HSE06-D3(BJ)//r²SCAN+rVV10 gives the reaction C-H* + RuO4 → C-(RuO4·H)* at a full inhibitor layer of butyltrihydroxysilane (bound by Si(nBu)(OH)3 → SiC4H11O3* + H*; 2.8 per nm²) on methylated amorphous SiO<sub>2</sub> with 2.8 Si-CH<sub>3</sub>/nm² and 1.4 OH/nm² (model of SiOCH) (1.45 nm² cell) (remark: not checked against measurements; an unconfirmed saddle; one patch of a glass that a learned potential made; the slab may have a lower form) a transition-state energy relative to the separated reactants of 0.93 eV, an activation barrier from the adsorbed state of 1.43 eV and a transition-state energy difference between the inhibited and uninhibited surfaces (inhibited − uninhibited, each at its best site) of 0.33 eV. optB88-vdW//r²SCAN+rVV10 gives the reaction N-H* + HfCp2Me2 → N-Hf(C5H5)2Me* + CH4 (HfCp2Me2 = bis(cyclopentadienyl)dimethylhafnium) at a full inhibitor layer of acetylacetone (enol) (bound by Hacac + NH2* → C5H7O2* + NH3; 3.4 per nm²) on amorphous Si<sub>3</sub>N<sub>4</sub>, surface groups: 4.3 NH<sub>2</sub>/nm² + 4.3 NH/nm² (1.16 nm² cell) (remark: not checked against measurements; from a constrained structure, not a true saddle; its edge-sharing tetrahedra may be unusually reactive; one patch of a glass that a learned potential made; the slab has a lower form) a transition-state energy relative to the separated reactants of 7.22 eV, an activation barrier from the adsorbed state of 8.14 eV and a transition-state energy difference between the inhibited and uninhibited surfaces (inhibited − uninhibited, each at its best site) of 7.26 eV. optB88-vdW//r²SCAN+rVV10 gives the reaction O-H* + Mo(MeCp)(CO)2(NO) → O-Mo(CO)2(NO)* + MeCpH (Mo(MeCp)(CO)2(NO) = dicarbonyl(methylcyclopentadienyl)(nitrosyl)molybdenum) at a full inhibitor layer of acetic acid (bound by AcOH + OH* → C2H3O2* + H2O; 5.4 per nm²) on a-Al<sub>2</sub>O<sub>3</sub> (7.2 OH/nm²) (1.11 nm² cell) (remark: not checked against measurements; one patch of a glass that a learned potential made; the reference layer relaxed to a lower form; the slab has a lower form) a transition-state energy relative to the separated reactants of 2.17 eV, an activation barrier from the adsorbed state of 3.00 eV, a transition-state energy difference between the inhibited and uninhibited surfaces (inhibited − uninhibited, each at its best site) of 2.17 eV, a reaction energy from the separated reactants to the adsorbed products of 1.54 eV and a ΔE<sub>rxn</sub> (separated reactants → separated products) of 1.97 eV. r²SCAN+rVV10 gives the reaction RuO4 → RuO3* + O* at a full inhibitor layer of CF3COOH (bound by CF3COOH → C2O2F3* + ½ H2; 6.3 per nm²), less one molecule per cell, on bare Ru(0001) (1.57 nm² cell) (remark: not checked against measurements; the inhibitors move aside, over an unknown barrier; the top may be a constrained point on the way into the layer) a transition-state energy relative to the separated reactants of 0.35 eV and a transition-state energy difference between the inhibited and uninhibited surfaces (inhibited − uninhibited, each at its best site) of 5.61 eV. rev-vdW-DF2//r²SCAN+rVV10 predicts that the reaction [C5H7O2]* + MoF6 → F* + [C5H7O2]MoF5* at a full inhibitor layer of acetylacetone (enol) (bound by Hacac → C5H7O2* + ½ H2; 2.7 per nm²) on bare (110) face of tungsten (1.48 nm² cell) (remark: not checked against measurements; from a constrained structure, not a true saddle; its electronic state is in doubt) has a transition-state energy relative to the separated reactants of 0.11 eV. ωB97M-V//r²SCAN+rVV10 predicts that the reaction [C4H10N]* + Hf(NMe2)4 → NMe2* + [C4H10N]Hf(NMe2)3 (Hf(NMe2)4 = tetrakis(dimethylamido)hafnium) at a full inhibitor layer of butylamine (bound by BuNH2 + OH* → C4H10N* + H2O; 4.2 per nm²), less one molecule per cell, on a-HfO<sub>2</sub> (6.7 OH/nm²) (1.19 nm² cell) (remark: not checked against measurements; from a constrained structure, not a true saddle; one patch of a glass that a learned potential made; the constraint may raise the top; the products lie above the transition state) has a transition-state energy relative to the separated reactants of -0.42 eV.